Computed values

hydroxylated monoclinic HfO2 (001) facet with 7.6 μ-OH groups per nm², surface Hf atom (bonded to 6 O, and to N of the adsorbate; 0.9 Å below the adsorbate-free surface's top heavy atom) beside the adsorbed product of the step O-H* + O-Hf(C5H5)(NMe2)2* → (O)2Hf(C5H5)(NMe2)* + HNMe2 (earlier: HfCp(NMe2)3 binds at O-H and loses NMe2 as HNMe2), adsorption density 0.95 nm⁻² by HSE06 ΔSCF on r2SCAN+rVV10 geometries (remark: its lab check passed, but had no case like this; the product may have lower forms; less sure for a transition metal in a compound) -> Hf 4f7/2 chemical shift referenced to the substrate's own Hf 4f7/2 line -0.04 eV